Calculated properties

Compound	Space group	Case	Method	Remark	q_min (lowest stable charge state) [e]
CuAu-ordered GaAlAs2	P-4m2	Ir on Ga's site, an ordered alloy	DFT-HSE06	-	-1
S3SeZn4	P-43m	copper in an interstitial position (Cu_i), chemically ordered alloy	DD-RSH-CAM	a lower state may be missing; this method missed its lab check	0.00
PZT 50/50 (Pb2ZrTiO6)	R3m	iron replacing lead (Fe_Pb), 3a site, CN = 9 (O), d_avg = 2.77 Å	DFT-HSE06	a lower state may be missing; the carriers may be the host's own; a charge may not be stable; this method missed its lab check	-2
B3 aluminum phosphide	-	copper replacing aluminum (Cu_Al)	DFT-HSE06	this method missed its lab check	-2
luzonite AlAs4Ga3	-	magnesium in an interstitial position (Mg_i), chemically ordered alloy	r²SCAN with HSE06 band edges	a further charge may be stable; a lower state may be missing; the guest may have taken a host atom's site	0.00
Al2SbAs	P-4m2	Ta on Al's site, an ordered alloy	DD-RSH-CAM	-	0.00
zirconium silicate (ZrSiO4)	I4_1/amd	ruthenium replacing silicon (Ru_Si)	DFT-HSE06	a charge may not be stable; a further charge may be stable; the carriers may be the host's own	-4
HfO2	Pca21	interstitial Al	DD-RSH-CAM	a lower state may be missing; a further charge may be stable; this method missed its lab check	-3